{"formula": "wurtzite GaN", "sg": "P63mc", "case": "Mg on Ga's site next to interstitial F, charge -1, spin 1/2, about Cs symmetry, nucleus: Ga with 4 N at 1.95 to 1.96 Å, 1.95 Å from the atom with the most spin, mean of 2 alike", "xc": "DD-PBE0 on HSE06 geometries", "nuclear quadrupole coupling constant (NQCC) of gallium-69 [MHz]": 18.3, "N↑ − N↓ in the atom's Voronoi cell [electrons]": -0.006}